Calculated properties

HISS predicts that oxygen vacancy with incorporated sulfur near the interface between amorphous HfO$_2$ and the amorphous In$_2$O$_3$ beneath it (2.0 Å from interface 1 on the amorphous HfO$_2$ side) (remark: one site in one model; a metastable level in HSE06; the same calculation in HSE06 missed its lab check) has a thermodynamic charge-state transition energy (+1/0) measured from the valence band top of amorphous In$_2$O$_3$ of 2.06 eV.